DFT results

[PBEsol on rescaled r²SCAN geometries] NiSi (Pnma), Pt-C pair (Pt on Ni's site and C off-centre on a vacant Ni site), MnP type structure, 96-site supercell (remark: not checked against measurements; may include binding to the vacancy beside C; the interaction reaches far, so further shells and periodic images may matter): binding energy (of the most stable configuration found, positive if they attract) = 0.254 eV